First-principles data

With DFT (PBEsol), we obtain for TaNb3O10 (space group Cm) (remark: doubtful: the cell and its end members may not have kept one structure) an energy of mixing from Ta2O5 and Nb2O5 in the Cmmm structure of -0.225 meV/atom.

Calculations on ordered Si0.5Ge0.5 (space group P3m1, No. 156) with DFT (LDA) yield an energy of formation of 0.01 eV/atom.

Calculations on Fe substituting for Zn (FeZn) (site 3 of 4) in CdZn2O3 (space group P3m1, No. 156) (1 in every 12 substituted) with DFT (PBE) yield a lattice constant a of 3.381 Å, a lattice constant c of 16.78 Å, a mean distance from the doped site to its 4 nearest neighbours of 1.949 Å and a change in volume per atom of -0.031 %.

Calculations on the Ta2O5(110) surface (space group Cmmm, No. 65) (slab thickness = 11.1 Å) with DFT (PBE) yield an electron affinity of 4.10 eV. Experimentally, Ta2O5 (phase not stated) has an electron affinity of 3.3 eV.